Compound  System  Theory  Remark  ¹⁷O principal hyperfine coupling constant (smallest in magnitude) [MHz]  ¹⁷O principal hyperfine coupling constant (middle by magnitude) [MHz]  Principal component of A(¹⁷O) with the largest absolute value [MHz]  Core-polarisation term of the isotropic ¹⁷O HFCC [MHz]
ferroelectric orthorhombic HfO2  substitutional Y impurity at the Hf site (Y_Hf), charge +1, spin 1, about C1 symmetry, nucleus: O with 2 Hf at 2.02 to 2.12 Å and 1 Y at 2.41 Å, 2.33 Å from the atom with the most spin  HSE  a lower, rearranged state exists; the defect's images may have set the spin's place; the electron may be partly the host's own  7.79  9.14  -81.1  25.9
baddeleyite (ZrO2)  Nb–F complex (Nb_Zr–F_i), charge -2, spin 1, about C1 symmetry, nucleus: O with 3 Zr at 2.14 to 2.22 Å and 1 Nb at 2.22 Å, 2.22 Å from the atom with the most spin  HSE  -  -0.81  1.24  4.60  1.02
alpha-Al2O3  Ca–Cl complex (Ca_Al–Cl_O), charge +2, spin 1, about C1 symmetry, nucleus: O with 3 Al at 1.88 to 1.95 Å, 1 O at 2.13 Å and 1 Ca at 2.18 Å, 5.85 Å from the atom with the most spin  HSE  -  3.45  3.62  -108  31.0